First-principles data

transition-state theory on rev-vdW-DF2//r2SCAN+rVV10 run on hydroxylated (101) face of α-cristobalite (SiO2) bearing 4.9 Q³ silanols per nm², etch step (*O)2Si(OH)2 + HCOOH(g) → (*O)Si(OCHO)(OH)2 + *OH (HCOOH breaking the Si-O back bond; once the site has reacted with 1 H2O), supercell cross-section 1.63 nm² (remark: r2SCAN+rVV10 missed its lab check on barriers) finished: log10 reaction rate (s⁻¹ per free site, from gas, 1 Torr, 250 °C) = -5.6, log10 reaction rate (s⁻¹ per free site, from gas, 1 Torr, 600 °C) = -3.2, log10 of the rate constant in s⁻¹ for reaction from the adsorbed state at 25 °C = -10.8, log10 of the rate constant in s⁻¹ for reaction from the adsorbed state at 250 °C = -1.0, log10 of the rate constant in s⁻¹ for reaction from the adsorbed state at 600 °C = 4.2
transition-state theory on rev-vdW-DF2//r2SCAN+rVV10 run on clean 2×1 Si(001) with all top-layer sites occupied by germanium, reaction SiH3CH3(g) → SiH2CH3* + H* (dissociative adsorption) at the two atoms of one dimer (bare Ge and bare Ge), periodic surface cell, 2.36 nm² (remark: r2SCAN+rVV10 missed its lab check on barriers) finished: base-10 logarithm of the per-site rate (s⁻¹, per free site) of barrier crossing from the gas at 1 Torr and 400 °C = -0.3, base-10 logarithm of the per-site rate (s⁻¹, per free site) of barrier crossing from the gas at 1 Torr and 600 °C = 0.3, base-10 logarithm of the per-site rate (s⁻¹, per free site) of barrier crossing from the gas at 1 Torr and 800 °C = 0.7, base-10 logarithm of the per-site rate (s⁻¹, per free site) of barrier crossing from the gas at 1 Torr and 1000 °C = 1.1, log10 of the rate constant in s⁻¹ from the adsorbed state at 400 °C = 7.2, log10 of the rate constant in s⁻¹ from the adsorbed state at 600 °C = 8.3
transition-state theory on r2SCAN+rVV10 run on otherwise H-covered Si(110), reaction SiH2Br2(g) → SiH2Br* + Br* (dissociative adsorption) at two bonded surface atoms (bare Si and bare Si), 1.25 nm² cell (remark: this method missed its lab check on barriers) finished: log10 reaction rate (s⁻¹ per free site, from the gas, 1 Torr, 400 °C) = 3.6, log10 reaction rate (s⁻¹ per free site, from the gas, 1 Torr, 600 °C) = 3.0, log10 reaction rate (s⁻¹ per free site, from the gas, 1 Torr, 800 °C) = 2.6, log10 reaction rate (s⁻¹ per free site, from the gas, 1 Torr, 1000 °C) = 2.4